Compound; Theory; Remark; Result
Fm-3m Be2C (111) grown on F-43m InSb (111)A; r2SCAN+rVV10; -; "W_sep 0.487 J m-2; shortest distance across the interface 2.74 Å; interfacial dipole energy -0.573 eV"
KNbO3–LaxBi1−xScO3 (x = 0.5) heterointerface, pseudomorphic on CaHfO3(001); a dielectric-dependent hybrid+SOC; -; "hole barrier from KNbO3 into La0.5Bi0.5ScO3 -0.769 eV; calculated energy gap of KNbO3 2.90 eV; calculated energy gap of La0.5Bi0.5ScO3 3.81 eV"
Pmmn Ag3Sn(100) on Cmcm Pd3Te2(021); r2SCAN+rVV10; -; "W_sep 1.40 J m-2; shortest distance across the interface 2.59 Å; Φ(Ag3Sn) − Φ(Pd3Te2) -0.223 eV"
R-3m Bi3Se4 (0001) grown on C2/c YNbO4 (010); r2SCAN+rVV10; this method failed a lab check: work of separation; W_sep 0.317 J m-2
Fm-3m Pb (100) contact on R-3m MgCN2 (01-12); r2SCAN+rVV10 with HSE06 band edges; this method failed a lab check: a barrier's change between two metals on one substrate; "electron injection barrier 2.40 eV; hole injection barrier 2.63 eV"
Fd-3m PrPt2 (100) grown on P63/mmc Hf2S (0001); r2SCAN+rVV10; -; "W_sep 3.77 J m-2; shortest distance across the interface 2.55 Å; Φ(PrPt2) − Φ(Hf2S) -0.238 eV"
I-42d CuGaS2 (110)/R-3m NaTmS2 (10-14); r2SCAN+rVV10 with HSE06 band edges; 4f levels left out; "hole barrier from CuGaS2 into NaTmS2 1.35 eV; electron barrier from NaTmS2 into CuGaS2 0.370 eV"
P-421c Pd4Se (100) contact on I4/mmm OsAl2 (110); r2SCAN+rVV10 with HSE06 band edges; this method failed a lab check: a barrier's change between two metals on one substrate; "electron injection barrier 0.903 eV; hole injection barrier 0.131 eV"